DFT results

| Compound | Symmetry | Case | Theory | Remark | Result |
|---|---|---|---|---|---|
| gas-phase reaction ScCp3 + H2O → ScCp2(OH) + CpH | - | - | ωB97M(2)//PBE0-D3(BJ) | not checked against measurements | reaction enthalpy at 298 K -30.8 kJ/mol |
| amorphous InGaZnO4 with an areal OH density of 6.9 groups/nm² | - | reaction O-H* + O-AlMeCl* → (O)2AlCl* + CH4 (later ligand exchange; following O-H* + AlMe2Cl → O-AlMeCl* + CH4; the grafted Al is bonded to one O and one OH of the surface), lateral cell area of 1.16 nm² | RPBE//r2SCAN+rVV10 | r2SCAN+rVV10 missed its lab check on barriers; one patch of a glass that a learned potential made | reaction barrier 1.09 eV; energy barrier of the reverse surface reaction, from adsorbed products 1.05 eV |
| clean ruthenium (0001) surface | - | reaction Si(nPr)(OMe)3 → Si(nPr)(OMe)2* + OMe* (Si(nPr)(OMe)3 = trimethoxy(propyl)silane), 1.01 nm² supercell, gas pressure 10 Pa | transition-state theory on optB88-vdW//r2SCAN+rVV10 | r2SCAN+rVV10 missed its lab check on sticking probabilities | base-10 logarithm of the unimolecular rate constant from the adsorbed state in s⁻¹ at 250 °C 9.5 |
| Si-Si oxidation step for Si in HCl/H2O2/H2O solution (cluster model: Si(SiH3)2(OH)-SiH3) | - | microsolvated by 3 additional waters, 1 M etchant with its components preassociated, oxidation via a stepwise route | ωB97M-V/SMD//B3LYP-D4 | this method missed its lab check; the change with temperature is unreliable | effective activation Gibbs energy at 80 °C (maximum rise above the lowest preceding minimum, reactants included) 126.9 kJ/mol; log10(k_Eyring/s⁻¹) per bond at 80 °C with 1 mol/L pre-associated etchant -5.9 |
| diamond-cubic Ge | Fd-3m | C on Ge's site next to interstitial H, in its lowest form at each charge | DD-r2SCAN | - | lowest eigenvalue of the elastic dipole tensor in charge state -1, with the Fermi level at the VBM (positive for lattice expansion) -11.9 eV; middle principal elastic dipole moment at charge -1, Fermi level at VBM (sign convention: positive expands the crystal) -11.9 eV; largest eigenvalue of the defect force-dipole tensor at charge -1, with the Fermi level at the valence band edge (positive when the defect expands the lattice) 3.4 eV |
| SiCl adsorbed on the Ir(111) surface | - | - | rev-vdW-DF2 | this method missed its lab check | formation energy E_f with respect to gaseous SiH4, HCl and H2 -3.06 eV |
| c-boron nitride | - | substitutional sodium impurity at the boron site, q = -2 | r2SCAN meta-GGA | - | Na off-centering distance d_off 0.00 angstrom |
| an isolated pair of neutral Be and O atoms | - | lowest electronic state found, classical scattering by the repulsive part of the potential, O striking Be at rest, by laboratory energy | scalar-relativistic r2SCAN | not checked against measurements | nuclear stopping power per unit atomic number density at 278 eV 138 eV Å²; nuclear stopping power per unit atomic number density at 833 eV 176 eV Å²; nuclear stopping power per unit atomic number density at 2775 eV 204 eV Å²; nuclear stopping power per unit atomic number density at 8326 eV 190 eV Å² |
| initially bare monoclinic HfO2(-111), after replacing 5.3 O per nm² by 2 Br each | - | 1.31 nm² cell | r2SCAN+rVV10 | a rebuilt layer, which a real surface needn't reach | back bonds broken per computational cell 4 |
| α-cristobalite SiO2(101) with 4.9 single silanols per nm² | - | etch step (*O)3Si(CH3) + H(g) → (*O)3Si(CH2•) + H2(g) (H• taking H), 1.63 nm² cell | HSE06-D3(BJ)//r2SCAN+rVV10 | this method missed its lab check on barriers; semilocal DFT tends to lower or remove radicals' barriers | activation energy Ea with respect to the adsorbed reactant state 0.41 eV; TS energy relative to isolated reactants 0.37 eV; backward activation energy Ea,b (adsorbed products as reference) 0.36 eV; maximum energy increase from any state to any later state along the reaction path, counting desorption 0.41 eV |
| a-Ta2O5 slab with 4.7 surface OH per nm² | - | reaction C5H13O2Si* + H* → C3H8 + C2H6O2Si* at a full inhibitor layer of trimethoxy(propyl)silane (bound by Si(nPr)(OMe)3 + H* → SiC5H13O2* + CH4O; 1.6 per nm²), slab cell with a surface area of 1.27 nm² | r2SCAN+rVV10 | this method missed its lab check on layers' densities and losses; one patch of a glass that a learned potential made; the slab has a lower form | activation energy barrier 1.87 eV; reaction energy to the separated products 0.45 eV |
| tungsten | #229 | oxygen interstitial | r2SCAN meta-GGA | not checked against measurements | defect formation energy relative to the lowest-energy O site 0.00 eV |
| gaseous AsH2(OSiMe3)⁻ | - | doublet, anion of: (trimethylsiloxy)arsine | ωB97X-D3(BJ) | - | E_ZPE 3.483 eV |
| gas-phase dissociative ionization e⁻ + BHMe2 → BMe2 + H⁺ + 2 e⁻ | - | - | ωB97M-V//ωB97X-D3(BJ) | not checked against measurements | minimum energy thermochemically required for the reaction at 0 K 17.91 eV |
| perovskite SrTiO3 with 2 Nb for Ti and 1 Sr vacancy in 4 formula units | - | lowest arrangement found, stress-free, space group C2, pseudocubic axes a ≤ b ≤ c | r2SCAN+rVV10 | not checked against measurements | cell length a 3.902 angstrom; unit cell parameter b 3.934 angstrom; c-axis length 3.946 angstrom; V_cell/Z 60.58 Å3; mean octahedron–anion–octahedron bond angle 170.3 degrees |
| [Sn(H2O)5]²⁺ + HPO4²⁻ = [Sn(HPO4)(H2O)3] + 2 H2O (aqueous) | - | ligand, in any protonation state: phosphate | PBE0-D3(BJ)/SMD//B3LYP-D4 with 12 explicit outer waters | the same calculation in ωB97M-V/SMD missed its lab check; the method's mean absolute error on like measurements is 2.2 log units | base-10 logarithm of the binding constant K at 25 °C 6.1 |
| dissociative electron ionisation of an isolated MoCl5 molecule into MoCl4⁺, atomic chlorine and 2 outgoing electrons | - | - | ωB97M-V//ωB97X-D3(BJ) | not checked against measurements | minimum energy thermochemically required for the reaction at 0 K 10.65 eV |
| clean α-Al2O3(0001) surface | - | O atom (bonded to Mo, and to Al of the surface) of intact adsorbed MoOCl4, areal coverage of 0.73 per square nanometer | r2SCAN ΔSCF on r2SCAN+rVV10 geometries | its lab check passed, but had no case like this; partly dissociated, with a bond stretched by over 18%; a bond of the surface opens; less sure, as electrons probably drifted into a level that the hole pulls down | binding energy Eb of the oxygen 1s level with respect to the vacuum level of the surface without adsorbates (calibrated to one measured line) 537.37 eV; O 1s chemical shift referenced to the substrate's own O 1s line 2.03 eV; ΔBE_final(O 1s) vs. substrate peak -1.44 eV |
| one Ta atom on free-standing monolayer h-BN with a single B vacancy whose 3 rim atoms are replaced by O | - | - | RPBE on r2SCAN+rVV10 geometries | not checked against measurements; a trap on the path costs more to leave; assumes that the spin changes freely | out-of-plane migration barrier through the layer from the landing site 0.67 eV |
| molybdenum phosphide | #187 | freestanding (0001) thin film (t = 1.75 nm), 11-atomic-layer slab, Mo termination on both surfaces, ordered F overlayer adsorbed on the upper one at a coverage of 5.5 atoms/nm², 300 K, current ∥ [11-20] | PBEsol + non-self-consistent spin-orbit coupling on rescaled r2SCAN geometries | not checked against measurements | ballistic conductance per unit width G/W 12.6 G₀/nm; ballistic conductance per unit cross-sectional area 0.561 ×10¹⁵ S/m²; per-area ballistic conductance ratio (G/A)/(G/A)_bulk 0.895; σ/σ_bulk in the constant relaxation time approximation with τ = τ_bulk 0.507; ballistic conductance ratio G/G_clean (same crystallographic direction) 0.915 |
| 4H-SiC (space group P6₃mc) with 1.56% of the Si atoms replaced by N (7.6×10²⁰ cm⁻³) | - | ordered array of neutral impurities on quasi-cubic (k) sites, 4 nearest-neighbor C, pure host's r2SCAN lattice, local symmetry C1h, spin-orbit coupling neglected | LAK on r2SCAN geometries | not checked against measurements; another form is close in energy, and other methods may prefer it; the valence band edge is ill-defined | calculated mean energy of the lowest minority-spin impurity band in the gap (above the valence band edge) 0.32 eV; calculated bottom of the lowest minority-spin impurity band in the gap (above the valence band edge) 0.19 eV; calculated top of the lowest minority-spin impurity band in the gap (above the valence band edge) 0.50 eV; occupancy f of the lowest minority-spin impurity band (IB) in the gap 100 %; share on N of the lowest minority-spin impurity band in the gap 21 %; proportion of the lowest in-gap impurity band localised on the neighbours of N (minority spin) 25 % |
| surface reaction MoO2(NH)Br2(ads) + H(ads) → MoO2(NH)Br(ads) + HBr(ads) on Mo/N-terminated β-Mo2N(001) | - | - | optB88-vdW//rev-vdW-DF2 | the same calculation in rev-vdW-DF2 missed its lab check; close to its periodic image, so may depend on the cell's size; only an estimate, as no saddle converged | ETS − EIS, with the reactants adsorbed separately as the initial state 1.60 eV |
| bare Cu(100) substrate | - | ordered monolayer of the alkyne C10H18 (R-C≡CH → RCC* + ½ H2, R = octyl), molecular coverage 5.26 nm⁻², 2 per periodic cell | r2SCAN+rVV10 on rev-vdW-DF2 geometries | this kind of calculation missed its lab check; such changes were mostly too negative | work-function modification Δϕ due to the coating -2.03 eV |
| otherwise H-covered Si(001)-2×1 | - | band of the Ge-Si stretch of SiH2 bonded to C and Ge (one mode per cell) at the reacting site after the step SiH3CH3(g) → SiH2CH3* + H* (at the two atoms of one dimer (bare Ge and bare Ge)), 2.4 nm² cell | r2SCAN+rVV10 | the product may have lower forms | average bond length for the stretching mode 2.384 angstrom; bond-parallel Cartesian force constant k∥ between the two bonded atoms 8.3 eV/Å²; contribution of the assigned motion to the band 80 % |